Calculated properties

According to r2SCAN+rVV10, CoPtTe₄ (cobalt platinum telluride) (C2/m) has a principal EFG component V_zz at the Co site of 2.41 ×10²¹ V/m², a Co-site field-gradient asymmetry parameter of 0.44, a Co quadrupolar coupling constant C_Q (absolute value) of 24.4 MHz and a maximum cobalt nuclear quadrupole resonance (NQR) frequency of 5.13 MHz.